DFT results

We ran DFT (PBE) on Al2GaP2As (No. 156) and found that its me* is 0.35 m_0.